Computed values

Crystal  Case  Method  Remark  Electron affinity [eV]
TiSnS4  nanosheet, on the lattice of ZrSnS4  HSE06 hybrid DFT  -  6.15
ordered GeS0.5Se0.5  nanosheet  HSE06@PBE  -  3.13
ScSbSeTe2  sheet, +1% uniaxial strain along a shortest lattice vector, other dimensions held  RPBE  doubtful  4.75
BiSbTe3  nanosheet  PBE+D4  -  4.25
ordered Sn0.5Ge0.5O  nanosheet  DFT-LDA  doubtful: it relaxed to a cell whose proportions differ from the given one's by over 8%  3.51
SnBiSbTe4  nanosheet, +1.5% biaxial strain in its plane  WC  -  4.59
BiVBr6  nanosheet, +2% uniaxial strain along a shortest lattice vector  WC  -  5.72
GeSb2SeTe3  nanosheet, +1.2% biaxial strain in its plane  HSE06 hybrid DFT  doubtful  4.93